Calculated properties

1. SnSi5C2Ge4 in P3m1, neutral Ge vacancy (site 2 of 4), 36-atom cell: GFN1-xTB (tight binding) electronic density of states near the Fermi level (within about 0.4 eV) 0.137 states/eV per atom
2. Sc2Ti2Sn2O(100) slab in I4/mmm, 10.3 Å film: HISS (remark: doubtful: it includes the strain energy of another functional's geometry) surface formation energy 1.38 J m⁻²
3. Zr4NiSi4 in C2/m, neutral Si vacancy defect (10-fold site), 27-atom cell: PBEsol (remark: doubtful: the average over energy may be far from the value at the Fermi level itself, and can even change the other way) electronic density of states near the Fermi level (within about 0.4 eV) 0.546 states/eV per atom
4. Hf3TiS2Se6 in P3m1, As substituting for Se (site 4 of 6), 1 in 18: optB88-vdW (remark: doubtful: it includes the strain energy of another functional's geometry) energy of substitution 2.08 eV
5. Ga2AlPAs2 in Imm2, (010) surface, 11.9 Å film: HSE06 ⟨dNN⟩ 2.387 angstrom, distance between the top and bottom atomic planes of the slab 10.35 angstrom, closest atom–atom distance 2.336 angstrom
6. Al2Si2O7(010) slab in P21/c, 9.3 Å film: r2SCAN surface formation energy 1.20 J m⁻²
7. TiMo3, (010) slab, about 9 Å thick ({110} on the underlying cubic axes): r2SCAN electronic density of states near the Fermi level (within about 0.2 eV) 0.928 states/eV per atom
8. CaGe2P2 in R-3m, neutral interstitial Ar atom, 35-atom cell: HSE06 electronic density of states near the Fermi level (within about 0.4 eV) 0.086 states/eV per atom
9. NaIn2BiI6 in R3, neutral I vacancy defect (site 1 of 2), 30-atom cell, from the pure elements: PBEsol E_f 2.11 eV
10. ThPt2 in I4/mmm: r2SCAN electronic density of states near the Fermi level (within about 0.2 eV) 0.298 states/eV per atom
11. MgScNi, (001) slab, about 8 Å thick (on the ordered crystal's own axes), with Zn for the outermost Mg: PBEsol+DMFT largest lasting magnetic moment of any d shell in the paramagnetic regime 0.050 μB, max. d-shell μ_inst 0.995 μB, QP mass enhancement 1.061
12. AlB2-type zirconium diboride, Ga-on-Zr substitution, 1 in 8: PET-OMat-S (machine-learned potential) energy of substitution 5.21 eV
13. phosphonium bromide in P4/nmm, neutral H self-interstitial, 48-atom cell, from the pure elements: SCAN+rVV10 (remark: doubtful: it includes the strain energy of another functional's geometry) E_f 2.43 eV
14. CsHSe(110) slab in P21/m, 10.8 Å film: LDA (remark: doubtful: it includes the strain energy of another functional's geometry) surface formation energy 0.12 J m⁻²
15. PbSi3 in P-4m2, Ga substituting for Pb, 1 in 8: r2SCAN electronic density of states near the Fermi level (within about 0.4 eV) 0.189 states/eV per atom
16. GaAlAs2 in P3m1, Pb-on-Ga substitution (site 1 of 3), 1 in 12: HSE06 (remark: doubtful) theoretical maximum gap around the Fermi energy 0.438 eV, total magnetic moment per cell 0.001 μB, highest spin moment of any atom 0.000 μB
17. CoFCl in P21/m: rVV10 (remark: doubtful) CBM effective mass 5.55 m₀
18. Y2CuAl3 in P3m1, Ni-on-Cu substitution, 1 in 4: PBEsol energy of substitution -0.07 eV
19. Ti3Ni4Bi4 in I-42m: PBEsol CBM effective mass 0.66 m₀
20. Mo4GaGeC2 in P-6m2, Sb-on-Ge substitution, 1 in 4: r2SCAN cell parameter a 3.112 angstrom, c-axis length 12.85 angstrom, ⟨dNN⟩ (dopant site, 6-fold coordination) 2.785 angstrom, per-atom volume change ΔV/V0 1.373 %
21. Ca3MgCuSe5 in Imm2: HSE06 (remark: doubtful: it includes the strain energy of another functional's geometry) formation energy from the elements -1.49 eV atom⁻¹
22. LaPd2GaGe in P4/nmm, neutral Pd vacancy defect (5-fold site), 30-atom cell, from the pure elements: PET-OMAD-S (machine-learned potential) E_f 1.50 eV
23. Ta2W2S7Te in P1, neutral S vacancy (site 2 of 7), 24-atom cell: HSE06+D3(BJ) electronic density of states near the Fermi level (within about 0.4 eV) 0.307 states/eV per atom
24. CaTi2Ir2 in I4/mmm, neutral Ca vacancy, 25-atom cell: HSE06 electronic density of states near the Fermi level (within about 0.4 eV) 0.540 states/eV per atom